compound	case	theory	remark	log10 of the forward rate constant in s⁻¹ (200 °C)	log10 of the forward rate constant in s⁻¹ (300 °C)	log10 of the forward rate constant in s⁻¹ (400 °C)	log10 of the backward rate constant in s⁻¹ (300 °C, per site at unit coverages)	log10 of the reaction probability per collision from the gas (300 °C, if the layer doesn't block it)
reaction SiH4* → SiH3* + H* on Si-terminated CoSi2(111) precovered with 3.6 CO per nm²	periodic surface cell of 1.12 square nanometres	harmonic transition-state theory on r²SCAN+rVV10//rev-vdW-DF2	the same calculation in rev-vdW-DF2 missed its lab check on clean surfaces' barriers	5.9	6.9	7.6	2.7	-4.9